Computed values

| crystal | case | method | remark | result |
|---|---|---|---|---|
| a-HfO$_2$ slab with 6.7 surface OH per nm² | reaction C5H7O2* + H2O → Hacac + OH* at a full inhibitor layer of acetylacetone (enol) (bound by Hacac + OH* → C5H7O2* + H2O; 3.3 per nm²), lateral cell area: 1.19 nm² | r2SCAN+rVV10 | one patch of a glass that a learned potential made | O-Hf distance of the bond formed in the reaction, in the product geometry 2.02 Å |
| NH$_2$/NH-terminated amorphous Si$_3$N$_4$ (4.3 NH$_2$/nm², 4.3 NH/nm²) | reaction [C9H21NO3Si]H* + Ru(EtCp)2 → [C9H21NO3Si]Ru(EtCp)* + EtCpH (Ru(EtCp)2 = bis(ethylcyclopentadienyl)ruthenium) at a full inhibitor layer of (3-aminopropyl)triethoxysilane (bound by APTES → SiC9H22NO3* + H*; 1.7 per nm²), lateral cell area: 1.16 nm² | rev-vdW-DF2//r2SCAN+rVV10 | not checked against measurements; a spectator ligand has slipped on or left its metal; its edge-sharing tetrahedra may be unusually reactive; one patch of a glass that a learned potential made; the reference layer relaxed to a lower form; the slab has a lower form | reaction energy before product desorption, relative to the separated reactants 2.49 eV |
| W (110), bare | reaction C7H18NO2Si* → C3H8N* + C4H10O2Si* at a full inhibitor layer of (3-aminopropyl)triethoxysilane (bound by APTES → SiC7H18NO2* + C2H5O*; 1.3 per nm²), lateral cell area: 1.48 nm² | transition-state theory on optB88-vdW//r2SCAN+rVV10 | r2SCAN+rVV10 missed its lab check on layers' densities and losses; the products may lie far above their lowest places; with estimated vibrations | decadic logarithm of the reverse reaction rate constant, k in s⁻¹, at 250 °C 7.2 |
| bare TiN(100) | reaction Ru(tmm)(CO)3 → Ru(tmm)(CO)2* + CO* (Ru(tmm)(CO)3 = tricarbonyl(trimethylenemethane)ruthenium) at a full inhibitor layer of 1,3-dimethylimidazol-2-ylidene (bound by IMe → C5H7N2* + ½ H2; 3.4 per nm²), less one molecule per cell,, 1.78 nm² cell, gas at 10 Pa | transition-state theory on r2SCAN+rVV10 | not checked against measurements; a higher saddle may lie on the way; an unconfirmed saddle; its electronic state is in doubt; with estimated vibrations | k$_B$ T² d ln k/dT for the reaction from the adsorbed state at 250 °C 1.40 eV; log10(ν / s⁻¹) of the reaction out of the adsorbed state at 250 °C 11.3; log10(k/s⁻¹) from the adsorbed state at 250 °C -2.2; decadic logarithm of the reverse reaction rate constant, k in s⁻¹, at 250 °C 3.3; lg(r$_f$ / s⁻¹) per site, reverse reaction excluded, T = 250 °C -8.7 |
| hydroxylated hexagonal La2O3(0001), with 10.0 OH per nm² | bis(ethylcyclopentadienyl)ruthenium adsorbed on a full inhibitor layer of butanethiol (bound by BuSH + OH* → C4H9S* + H2O; 5.8 per nm²), less one molecule per cell,, 1.20 nm² cell, gas at 10 Pa | transition-state theory on HSE06-D3(BJ)//r2SCAN+rVV10 | not checked against measurements; the slab has a lower form; the surface has many forms, and lower ones may exist; with estimated vibrations | log10 θ$_{eq}$ of the intact molecule at 250 °C, neglecting reactions -7.5 |
| Co (0001), bare | reaction Ru(tmm)(CO)3 → Ru(tmm)(CO)3* (between the inhibitors; Ru(tmm)(CO)3 = tricarbonyl(trimethylenemethane)ruthenium) at a full inhibitor layer of trimethoxy(propyl)silane (bound by Si(nPr)(OMe)3 → SiC6H15O3* + ½ H2; 1.4 per nm²), surface cell area 1.47 nm², p = 10 Pa | transition-state theory on optB88-vdW//r2SCAN+rVV10 | not checked against measurements; from a constrained structure, not a true saddle; the top may be a constrained point on the way into the layer; with estimated vibrations | base-10 logarithm of the per-site net rate in s⁻¹ at 150 °C, assuming no competing reactions -0.3; base-10 logarithm of the per-site net rate in s⁻¹ at 250 °C, assuming no competing reactions -0.4; base-10 logarithm of the per-site net rate in s⁻¹ at 350 °C, assuming no competing reactions -0.4 |
| Cu$_2$O(100) (5.6 bridging OH/nm², a model of copper's native oxide) after O-H* + MoOF$_4$ → O-MoOF$_3$* + HF, with its product in place | reaction MoOF3* + H2 → MoHF3(OH)*, lateral cell area: 1.43 nm² | r2SCAN+rVV10 | not checked against measurements; the precursor's own reaction is doubtful | activation energy E$_a$ referenced to the adsorbed state 1.53 eV; transition-state level, with the zero of energy at the separated reactants 1.44 eV; reaction energy before product desorption, relative to the separated reactants 1.00 eV |
| amorphous WO3 with 4.1 OH per nm² (a model of tungsten's native oxide), carrying the product of O-H* + Mo(cht)(CO)3 → O-Mo(CO)3(cht·H)* | reaction Mo(CO)3(cht·H)* + H2 → MoH(CO)3* + cht·H2, 1.46 nm² cell | optB88-vdW//r2SCAN+rVV10 | not checked against measurements; one patch of a glass that a learned potential made; the precursor's own reaction is doubtful | ΔE, separated reactants → separated products, annealed surface 0.51 eV |
| bare Ru(0001) versus hydroxylated rutile SnO2(110), with 4.7 terminal OH and 4.7 bridging OH per nm² | initial uptake of RuO4 with no inhibitor, precursor at 10 Pa | transition-state theory on r2SCAN+rVV10 (no better than guessing on published processes) | this method missed its lab check on sticking probabilities; first steps on ideal surfaces, not a film's selectivity; the limits are for a further step that takes 1 s or no time; this approach missed its lab check on selectivity; uptake on Ru(0001) may be too high | lower limit of the common logarithm of the Ru(0001)-to-SnO$_2$ uptake-rate ratio at 150 °C 11.4; lower limit of the common logarithm of the Ru(0001)-to-SnO$_2$ uptake-rate ratio at 250 °C 10.1; lower limit of the common logarithm of the Ru(0001)-to-SnO$_2$ uptake-rate ratio at 350 °C 9.1; upper bound of log_10(r_Ru(0001)/r_SnO$_2$), r = uptake rate, at 150 °C 24.2; upper bound of log_10(r_Ru(0001)/r_SnO$_2$), r = uptake rate, at 250 °C 22.8; upper bound of log_10(r_Ru(0001)/r_SnO$_2$), r = uptake rate, at 350 °C 21.9 |
| bare NiAl(110) slab | reaction MoF6 → MoF5* + F*, lateral cell area: 0.92 nm² | r2SCAN+rVV10 | this method missed its lab check on barriers; a higher saddle may lie on the way; a lower path may exist; other bonds change too | transition-state level, with the zero of energy at the separated reactants -3.19 eV |
| a-SiO$_2$ slab with 4.1 surface OH per nm² | reaction O-[C3H9Si]* + AlHMe2 → O-AlHMe* + [C3H9Si]Me (AlHMe2 = hydridodimethylaluminium) at a full inhibitor layer of (dimethylamino)trimethylsilane (bound by SiMe3(NMe2) + H* → SiC3H9* + C2H7N; 2.8 per nm²), less one molecule per cell,, surface cell area 1.45 nm², p = 10 Pa | transition-state theory on r2SCAN+rVV10 | not checked against measurements; one patch of a glass that a learned potential made; the slab has a lower form; with estimated vibrations | log10(ν / s⁻¹) of the reaction out of the adsorbed state at 250 °C 13.2; log10(k/s⁻¹) from the adsorbed state at 250 °C -2.6 |
| Ru (0001), bare | reaction [C5H6O2]H* + Ru(EtCp)2 → [C5H6O2]Ru(EtCp)* + EtCpH (Ru(EtCp)2 = bis(ethylcyclopentadienyl)ruthenium) at a full inhibitor layer of acetylacetone (enol) (bound by Hacac → C5H7O2* + ½ H2; 2.5 per nm²), surface cell area 1.57 nm², p = 10 Pa | transition-state theory on optB88-vdW//r2SCAN+rVV10 | not checked against measurements; the product can fall back, so it assumes a further step that takes 1 s; with estimated vibrations | base-10 logarithm of the per-site net rate in s⁻¹ at 250 °C, assuming no competing reactions -14.5; base-10 logarithm of the per-site net rate in s⁻¹ at 350 °C, assuming no competing reactions -12.0 |
| non-crystalline Ta$_2$O$_5$ (OH coverage 4.7 nm⁻²) carrying the O-Ru(dmpd)* fragment of O-H* + Ru(dmpd)2 → O-Ru(dmpd)* + Hdmpd | H2 adsorbed, lateral cell area: 1.27 nm² | transition-state theory on r2SCAN+rVV10 | not checked against measurements; one patch of a glass that a learned potential made; the precursor's own reaction is doubtful; the reference surface relaxed to a lower form; the slab has a lower form | Arrhenius activation energy of molecular desorption at 250 °C 0.34 eV; log10 of the attempt frequency for molecular desorption in s⁻¹ at 250 °C 15.6; log10 of the molecular desorption rate constant in s⁻¹ at 150 °C 11.6; log10 of the molecular desorption rate constant in s⁻¹ at 250 °C 12.3; log10 of the molecular desorption rate constant in s⁻¹ at 350 °C 12.9 |
| Mo (110), bare | reaction [C4H9O3P]H* + MoF6 → [C4H9O3P]MoF5* + HF at a full inhibitor layer of butylphosphonic acid (bound by BuPO3H2 → PC4H10O3* + ½ H2; 5.9 per nm²), surface cell area 1.54 nm², p = 10 Pa | transition-state theory on r2SCAN+rVV10 | not checked against measurements; each molecule is taken to wait as the bound ion; from a constrained structure, not a true saddle; its electronic state is in doubt; the adsorbed precursor is ionized, so this holds only at about one per cell; with estimated vibrations | k$_B$ T² d ln k/dT for the reaction from the adsorbed state at 400 °C 4.29 eV; log10(ν / s⁻¹) of the reaction out of the adsorbed state at 400 °C 12.3; log10(k/s⁻¹) from the adsorbed state at 400 °C -19.8 |
| bare Cu(111) | reaction Ru(EtCp)2 → C14H17Ru* + H* (by C-H scission; Ru(EtCp)2 = bis(ethylcyclopentadienyl)ruthenium) at a full inhibitor layer of butyl(dimethylamino)dimethylsilane (bound by SiMe2(nBu)(NMe2) → SiC8H20N* + ½ H2; 1.3 per nm²), less one molecule per cell,, 1.48 nm² cell, gas at 10 Pa | transition-state theory on optB88-vdW//r2SCAN+rVV10 | not checked against measurements; an unconfirmed saddle; assumes that the H is carried off; the inhibitors move aside, over an unknown barrier; with estimated vibrations | base-10 logarithm of the per-site net rate in s⁻¹ at 150 °C, assuming no competing reactions -4.8; base-10 logarithm of the per-site net rate in s⁻¹ at 250 °C, assuming no competing reactions -4.0; base-10 logarithm of the per-site net rate in s⁻¹ at 350 °C, assuming no competing reactions -3.4 |
| bare TaN(100) (cubic, distorted) | pentakis(dimethylamido)tantalum adsorbed on a full inhibitor layer of acetic acid (bound by AcOH → C2H3O2* + ½ H2; 5.2 per nm²), less one molecule per cell,, surface cell area 1.54 nm², p = 10 Pa | transition-state theory on optB88-vdW//r2SCAN+rVV10 | not checked against measurements; its electronic state is in doubt; the ideal slab's distortion is peculiar to this cell; with estimated vibrations | log10 θ$_{eq}$ of the intact molecule at 250 °C, neglecting reactions -3.6 |